Simulation summary

We ran r2SCAN meta-GGA on Ti at infinite dilution in eta-AuSn$_{4}$ [Ccce] (remark: it replaces Sn; with a chemical potential of 0.0 eV for the replaced atom) and found that its solution energy relative to the elemental solute is -0.07 eV.

When Si at infinite dilution in intermetallic ZrSn$_{2}$ [Fddd] is calculated with r2SCAN meta-GGA (remark: it replaces Sn; with a chemical potential of -0.11 eV for the replaced atom), the solution energy relative to the elemental solute is 0.19 eV.

We ran r2SCAN meta-GGA on a dilute W solute in NiZnSb [F-43m] (remark: it replaces Zn; with a chemical potential of -0.22 eV for the replaced atom) and found that its solution energy relative to the elemental solute is 0.95 eV.

When a dilute In solute in EuZn2Ge2 [P4/nmm] is calculated with r2SCAN meta-GGA (remark: it replaces Ge; with a chemical potential of -0.06 eV for the replaced atom), the solution energy relative to the elemental solute is 0.07 eV.

We ran r2SCAN meta-GGA on a dilute Zn solute in SnGe7 [P-43m] (remark: it replaces Sn; with a chemical potential of 0.0 eV for the replaced atom) and found that its solution energy relative to the elemental solute is 0.71 eV.

We ran r2SCAN meta-GGA on In at infinite dilution in beta-NiAl (remark: it replaces Al; with a chemical potential of -1.14 eV for the replaced atom) and found that its solution energy relative to the elemental solute is 0.47 eV.

When Mn at infinite dilution in B2 ScAu is calculated with r2SCAN meta-GGA (remark: it replaces Au; with a chemical potential of -1.28 eV for the replaced atom), the solution energy relative to the elemental solute is 0.14 eV.

When Cu at infinite dilution in hafnium manganese antimonide HfMnSb$_{2}$ [P$\bar{3}$m1] is calculated with r2SCAN meta-GGA (remark: it replaces Mn; with a chemical potential of -0.35 eV for the replaced atom), the solution energy relative to the elemental solute is 0.46 eV.

We ran r2SCAN meta-GGA on Cu at infinite dilution in intermetallic HoMn$_{4}$Al$_{8}$ [I4/mmm] (remark: it replaces Mn; with a chemical potential of -0.6 eV for the replaced atom) and found that its solution energy relative to the elemental solute is -0.43 eV.

We ran r2SCAN meta-GGA on Pt at infinite dilution in yttrium silicide YSi$_{2}$ [P6/mmm] (remark: it replaces Si; with a chemical potential of 0.0 eV for the replaced atom) and found that its solution energy relative to the elemental solute is -3.42 eV.

We ran r2SCAN meta-GGA on Si at infinite dilution in nickel palladium telluride NiPd$_{2}$Te$_{2}$ [Ibam] (remark: it replaces Te; with a chemical potential of -0.4 eV for the replaced atom) and found that its solution energy relative to the elemental solute is -0.61 eV.

When a dilute O dopant on a B site (O$_{\mathrm{B}}$) in vanadium iridium boride V$_{2}$IrB$_{2}$ [Pnnm] is calculated with r2SCAN meta-GGA (remark: with a chemical potential of -0.67 eV for the replaced atom), the solution energy relative to the elemental solute is -0.34 eV.